DFT results

* SnIrNiMg [I-4m2]: r²SCAN principal EFG component Vzz at the Ir site 6.86 ×10²¹ V/m², Ir quadrupolar asymmetry parameter ηQ 0.00, size of the Ir NMR quadrupolar coupling CQ 135 MHz, highest NQR transition frequency for Ir 67.6 MHz
* CuPt₂YSi₂ [P-3m1]: r²SCAN principal EFG component Vzz at the Pt site 11.7 ×10²¹ V/m², Pt quadrupolar asymmetry parameter ηQ 0.00
* Zn₄PtSr [P-6m2]: r²SCAN principal EFG component Vzz at the Pt site -6.31 ×10²¹ V/m², Pt quadrupolar asymmetry parameter ηQ 0.00
* ZnAuRhZr [I-4m2]: r²SCAN principal EFG component Vzz at the Au site -3.09 ×10²¹ V/m², Au quadrupolar asymmetry parameter ηQ 0.00, size of the Au NMR quadrupolar coupling CQ 40.9 MHz, highest NQR transition frequency for Au 20.5 MHz